{"compound": "ordered HgSe0.8S0.2", "space_group": "No. 160", "method": "r2SCAN+rVV10", "average partial charge on mercury by Bader partitioning [e]": 0.46, "average partial charge on selenium by Bader partitioning [e]": -0.43, "average partial charge on sulfur by Bader partitioning [e]": -0.59}
{"compound": "TaFeTe4", "space_group": "No. 12", "method": "r2SCAN+rVV10", "average partial charge on iron by Bader partitioning [e]": 0.29, "average partial charge on tantalum by Bader partitioning [e]": 1.34, "average partial charge on tellurium by Bader partitioning [e]": -0.41}